{"formula": "PdNiBi2", "sg": "P-3m1", "case": "(11-20) surface, 8.5 Å film", "xc": "DFT-PBEsol", "D(E) averaged from about 0.2 eV below to about 0.2 eV above EF [states/eV per atom]": 0.629}
{"formula": "TiSSe", "sg": "P63mc", "case": "sheet, 2 layers", "xc": "vdW-DF2", "D(E) averaged from about 0.2 eV below to about 0.2 eV above EF [states/eV per atom]": 0.235}
{"formula": "ScHfRu2", "sg": "P4/mmm", "case": "(110) surface, 9.1 Å film", "xc": "DFT-PBE", "D(E) averaged from about 0.2 eV below to about 0.2 eV above EF [states/eV per atom]": 0.921}
{"formula": "MgAg", "sg": "R-3m", "case": "(10-10) surface, 4.3 Å film", "xc": "DFT-PBE", "D(E) averaged from about 0.2 eV below to about 0.2 eV above EF [states/eV per atom]": 0.446}